Computed values

formula; space group; system; functional; result
L10 TiIr; -; -; PBEsol+DMFT; "largest screened d-shell local moment in the paramagnetic phase 0.149 Bohr magnetons; largest unscreened (instantaneous) d-shell local moment 1.572 Bohr magnetons; QP mass enhancement 1.127"
FeCo₄Ni₈; C2/m, monoclinic; at p = 4 GPa; PBEsol+DMFT; "largest screened d-shell local moment in the paramagnetic phase 2.144 Bohr magnetons; largest unscreened (instantaneous) d-shell local moment 2.527 Bohr magnetons"
FeCuC₅N₆O; I4mm, tetragonal; biaxially strained by +0.8% in the (110) plane; PBEsol+DMFT; "largest screened d-shell local moment in the paramagnetic phase 0.747 Bohr magnetons; largest unscreened (instantaneous) d-shell local moment 1.526 Bohr magnetons"
SrNiMnGe₂; I-4m2, tetragonal; biaxially strained by -1.5% in the (110) plane; PBEsol+DMFT; "largest screened d-shell local moment in the paramagnetic phase 2.410 Bohr magnetons; largest unscreened (instantaneous) d-shell local moment 2.910 Bohr magnetons"
A15 V₃Au; Pm-3n, cubic; uniaxially strained by -1% along [110]; PBEsol+DMFT; "largest screened d-shell local moment in the paramagnetic phase 0.544 Bohr magnetons; largest unscreened (instantaneous) d-shell local moment 1.995 Bohr magnetons; QP mass enhancement 1.525"
Co₈Mn₃AlGa₄; Pm-3m, cubic; -; PBEsol+DMFT; "largest screened d-shell local moment in the paramagnetic phase 3.258 Bohr magnetons; largest unscreened (instantaneous) d-shell local moment 3.476 Bohr magnetons"
CoPt₄; I4/mmm, tetragonal; +1.6% biaxial strain in (001), no Poisson relaxation; PBEsol+DMFT; "largest screened d-shell local moment in the paramagnetic phase 1.472 Bohr magnetons; largest unscreened (instantaneous) d-shell local moment 1.854 Bohr magnetons; QP mass enhancement 2.231"
VAsSiO; Pmma, orthorhombic; constrained to the CrAsSiO lattice; PBEsol+DMFT; "largest screened d-shell local moment in the paramagnetic phase 1.773 Bohr magnetons; largest unscreened (instantaneous) d-shell local moment 2.387 Bohr magnetons"
Ni₃Au₄; I4/mmm, tetragonal; uniaxially strained by +1.2% along [100]; PBEsol+DMFT; "largest screened d-shell local moment in the paramagnetic phase 0.372 Bohr magnetons; largest unscreened (instantaneous) d-shell local moment 1.022 Bohr magnetons; QP mass enhancement 2.421"
Pd₃Au₃In₂; Pmmm, orthorhombic; uniaxially strained by -1.5% along [001]; PBEsol+DMFT; "largest screened d-shell local moment in the paramagnetic phase 0.016 Bohr magnetons; largest unscreened (instantaneous) d-shell local moment 0.667 Bohr magnetons; QP mass enhancement 1.016"
CrPdNi₆; P4/mmm, tetragonal; -; PBEsol+DMFT; "largest screened d-shell local moment in the paramagnetic phase 1.408 Bohr magnetons; largest unscreened (instantaneous) d-shell local moment 2.501 Bohr magnetons; QP mass enhancement 1.969"
TiZrBi; P4/nmm, tetragonal; -; PBEsol+DMFT; "largest screened d-shell local moment in the paramagnetic phase 0.812 Bohr magnetons; largest unscreened (instantaneous) d-shell local moment 1.835 Bohr magnetons; QP mass enhancement 1.624"